Within rev-vdW-DF2//r²SCAN+rVV10, the reaction Ru(dmbd)(CO)3 → Ru(dmbd)(CO)2* + CO* (Ru(dmbd)(CO)3 = tricarbonyl(2,3-dimethylbutadiene)ruthenium) at a full inhibitor layer of butylphosphonic acid (bound by BuPO3H2 → PC4H10O3* + ½ H2; 5.6 per nm²), less one molecule per cell, on bare TiN(100) (1.78 nm² cell) (remark: not checked against measurements; from a constrained structure, not a true saddle) is found to have a TS energy relative to separated reactants of 4.43 eV and an E_TS(inhibited) − E_TS(uninhibited), each at its best site of 4.99 eV.